Calculated properties

We ran HSE06 on Ca on Hf's site next to Mg on Hf's site in monoclinic HfO2 (P21/c) (remark: the host may rearrange around Ca_Hf–Mg_Hf(-2)) and found that its M<sub>tot</sub> (q = -2) is 0 Bohr magnetons.